DFT results

* Si(CH3)(N(C(CH3)(NCH3))(CH3)) adsorbed on Ru(0001): rev-vdW-DF2 d(N_ads–Ru_surf), shortest 2.15 Å, d(C_ads–Ru_surf), shortest 2.15 Å, d(Si_ads–Ru_surf), shortest 2.36 Å, longest C–N bond in the adsorbed species 1.48 Å, C–C bond length in the adsorbate 1.52 Å, d_N–Si of the adsorbed species 1.86 Å
* Ti(NMe2)4 adsorbed on bare RuAl(110), not dissociated, surface concentration 1.00E14 cm-2: vdW-DF2 length of the shortest adsorbate-to-surface N-Ru bond 2.31 Å
* SiMe2(NMe2)2 adsorbed on bare RuO2(110), coverage 0.85 per nm², intact: r²SCAN+rVV10 (remark: the slab's magnetism is unchecked; the slab's magnetism is probably much exaggerated; at best metastable, as a reacted form is lower in r2SCAN+rVV10) length of the shortest adsorbate-to-surface N-Ru bond 2.35 Å, largest Si-N bond length change upon adsorption 0.106 Å, largest C-N bond length change upon adsorption 0.047 Å, largest Si-C bond length change upon adsorption -0.018 Å